First-principles data

With r2SCAN meta-GGA, we obtain for Ga2 In1 Mg4 (R-3m) a minimum magnesium–gallium bond distance d<sub>min</sub> of 2.77 Å and a minimum magnesium–indium bond distance d<sub>min</sub> of 2.99 Å.
With r2SCAN meta-GGA, we obtain for Co3 Ni1 P2 (Pmc2<sub>1</sub>) a minimum cobalt–phosphorus bond distance d<sub>min</sub> of 2.12 Å and a minimum nickel–phosphorus bond distance d<sub>min</sub> of 2.26 Å.
Calculations on La1 Sc1 Se2 (R3m) with r2SCAN meta-GGA yield a minimum scandium–selenium bond distance d<sub>min</sub> of 2.70 Å and a minimum lanthanum–selenium bond distance d<sub>min</sub> of 3.02 Å.
Calculations on Ga1 Mn2 Ni3 (P-3m1) with r2SCAN meta-GGA yield a minimum manganese–nickel bond distance d<sub>min</sub> of 2.49 Å and a minimum nickel–gallium bond distance d<sub>min</sub> of 2.52 Å.
Calculations on Bi1 In1 La4 O1 (Cmcm) with r2SCAN+rVV10 yield a minimum lanthanum–oxygen bond distance d<sub>min</sub> of 2.35 Å, a minimum lanthanum–indium bond distance d<sub>min</sub> of 3.26 Å and a minimum lanthanum–bismuth bond distance d<sub>min</sub> of 3.42 Å.
With r2SCAN meta-GGA, we obtain for Pt6 Rh1 Ti1 (P4/mmm) a smallest platinum–platinum separation d<sub>min</sub> of 2.74 Å, a minimum titanium–platinum bond distance d<sub>min</sub> of 2.76 Å and a minimum rhodium–platinum bond distance d<sub>min</sub> of 2.77 Å.
With r2SCAN meta-GGA, we obtain for FrAsBrF3 (C2/m) a minimum arsenic–fluorine bond distance d<sub>min</sub> of 1.76 Å, a minimum arsenic–bromine bond distance d<sub>min</sub> of 3.12 Å and a minimum francium–fluorine bond distance d<sub>min</sub> of 3.18 Å.
Calculations on Bi2 Sr6 Zn1 (P-62m) with r2SCAN+rVV10 yield a minimum strontium–zinc bond distance d<sub>min</sub> of 3.36 Å and a minimum strontium–bismuth bond distance d<sub>min</sub> of 3.39 Å.
Calculations on La4 Se1 Si1 Te2 (P2/m) with r2SCAN+rVV10 yield a minimum lanthanum–silicon bond distance d<sub>min</sub> of 3.01 Å, a minimum lanthanum–selenium bond distance d<sub>min</sub> of 3.08 Å and a minimum lanthanum–tellurium bond distance d<sub>min</sub> of 3.24 Å.
Calculations on Cu1 Sc1 Si1 (Pnma) with r2SCAN meta-GGA yield a minimum copper–silicon bond distance d<sub>min</sub> of 2.39 Å and a minimum scandium–silicon bond distance d<sub>min</sub> of 2.78 Å.
Calculations on Co3 Sc2 Si1 (R-3m) with r2SCAN meta-GGA yield a minimum cobalt–silicon bond distance d<sub>min</sub> of 2.41 Å and a minimum scandium–cobalt bond distance d<sub>min</sub> of 2.84 Å.
With r2SCAN meta-GGA, we obtain for Cu2 Mg7 Y3 (R-3m) a minimum magnesium–copper bond distance d<sub>min</sub> of 2.66 Å, a smallest magnesium–magnesium separation d<sub>min</sub> of 2.93 Å, a minimum yttrium–copper bond distance d<sub>min</sub> of 3.41 Å and a minimum yttrium–magnesium bond distance d<sub>min</sub> of 3.47 Å.